First-principles data

1. Cl/Si(001)-(2×1) with ε∥ = −3.0%, reaction H(g) + Cl* → HCl(g) (abstraction by a radical) at a surface Si atom, 2.22 nm² surface cell: rev-vdW-DF2//r2SCAN+rVV10 (remark: r2SCAN+rVV10 missed its lab check on barriers) Ea from the adsorbed state 0.13 eV, TS energy vs. separated reactants 0.07 eV, Ea,rev (from adsorbed products) 0.81 eV, energetic span of the reaction path, desorption included (largest rise from any state to a later one) 0.22 eV
2. α-cristobalite SiO₂(101) with 4.9 Q3 silanols (single Si-OH) per nm², reaction O-SiMe3* + SiH2Cl2 → O-SiH2Cl* + SiMe3Cl (inhibitor's displacement; following O-H* + SiMe3(NMe2) → O-SiMe3* + HNMe2; the grafted Si is bonded to one O of the surface), 1.63 nm² surface cell: HSE06-D3(BJ)//r2SCAN+rVV10 (remark: not checked against measurements) Ea from the adsorbed state 2.27 eV, TS energy vs. separated reactants 1.75 eV, energetic span of the reaction path, desorption included (largest rise from any state to a later one) 2.27 eV